Computed values

Within PET-OMat-S (machine-learned potential), Ti2AlN3 (C2/m) is found to have a bulk modulus K of 262 GPa. Within PET-OMAD-S (machine-learned potential), cubic O3PbZr (Pm-3m, No. 221) is found to have a bulk modulus K of 159 GPa. When O3PbZr (Pbam) is measured, the bulk modulus is 102 GPa. CuAu-ordered AsGa2P (P-4m2, No. 115) was studied in GFN1-xTB (tight binding), where its bulk modulus K equals 63 GPa. La2Sc2Si3 (P-6m2, No. 187) was studied in PET-OMAD-S (machine-learned potential), where its bulk modulus K equals 57 GPa.